First-principles data

6H-silicon carbide in P6₃mc, no. 186 by DFT-PBEsol -> energy relative to the P3m1 phase -0.24 meV per atom
tetragonal ZnSnAs₂ (zinc tin arsenide) in P4̄m2, no. 115 by PBE+D3(BJ) -> energy relative to the P3m1 phase -43.06 meV per atom
rhombohedral Mg₃ZnO₄ in R3̄m, no. 166 by DFT-r2SCAN -> energy relative to the P3m1 phase -75.86 meV per atom
rock-salt zinc(II) sulfide by vdW-DF-cx (remark: doubtful: it includes the strain energy of another functional's geometry) -> energy relative to the P3m1 phase 164.6 meV per atom